Computed values

Titanium-site palladium (Pd$_\text{Ti}$) in rhombohedral barium titanium oxide was studied in r²SCAN, where its distance from the Pd atom to its nearest neighbour, O (charge -4) equals 2.16 Å and its displacement of the Pd atom from the lattice site (charge -4) equals 0.07 Å.
Within DD-RSH-CAM, zirconium-site palladium (Pd$_\text{Zr}$) in HZO (HfZrO$_{4}$) (space group P2$_{1}$) (chemically ordered alloy) (remark: this charge state isn't settled) is found to have a distance from the Pd atom to its nearest neighbour, O (charge -4) of 2.06 Å and a displacement of the Pd atom from the lattice site (charge -4) of 1.17 Å.
Within HSE06, interstitial Pd in ZrSiO4 (space group I41/amd) is found to have a distance from the Pd atom to its nearest neighbour, O (charge +4) of 1.96 Å, a distance from the Pd atom to its nearest neighbour, O (charge +3) of 1.94 Å, a distance from the Pd atom to its nearest neighbour, O (charge +2) of 1.94 Å, a distance from the Pd atom to its nearest neighbour, O (charge +1) of 2.03 Å, a distance from the Pd atom to its nearest neighbour, O (charge 0) of 2.06 Å and a distance from the Pd atom to its nearest neighbour, Si (charge -2) of 2.22 Å.